compound & symmetry & theory & mean atomic volume [Å³ per atom] \\
\hline
Hf2CSi & No. 166 & SevenNet-0 (machine-learned potential) & 15.8 \\